DFT results

## Ag occupying Al sites at the (211) twin boundary of θ-CuAl2, 0.74 nm² per solute atom
RPBE results
remark: not checked against measurements
solute segregation energy to the energetically preferred site from a substitutional site in bulk CuAl2 (negative if bound): -0.34 eV

## Ti substituting for Al at the coincidence interface of Al-terminated θ-CuAl2(001) with Ti(0001), substitutional solute on the most compressed Al site, one solute atom per 1.08 nm² of interface, 3:15 surface-cell coincidence, in-plane rotation of 15°, in-plane strains of 0.1% and -3.6% in Ti
r2SCAN meta-GGA results
remark: not checked against measurements; an idealized interface, with no sites tried inside the Ti; the partner has distorted; the host has moments that may be an artifact; the interface was relaxed in a higher electronic state
E_seg vs. substitutional solute in bulk CuAl2 (E_seg < 0: segregation favored): 0.73 eV

## Mn substituting for Al at the coincidence interface of Al-terminated θ-CuAl2(001) with Ta-terminated WC-type TaN(0001), one solute atom per 1.08 nm², matched at 3:15 surface cells, rotated by 15°, TaN strained by 0.1% and -3.7%
RPBE results
remark: not checked against measurements; an idealized interface, with no sites tried inside the TaN
solute segregation energy to the energetically preferred site from a substitutional site in bulk CuAl2 (negative if bound): -0.38 eV

## Co replacing Cu at the coincidence-site interface joining the Al-terminated (001) face of θ-CuAl2 to the (001) face of TiN, one solute per 0.72 nm² of interface, lattice-matched at 1:4 surface cells with a 0° twist, mismatch strain of 0.3% and 0.3% taken up by TiN
r2SCAN meta-GGA results
remark: not checked against measurements; an idealized interface, with no sites tried inside the TiN
solute segregation energy to the energetically preferred site from a substitutional site in bulk CuAl2 (negative if bound): -0.44 eV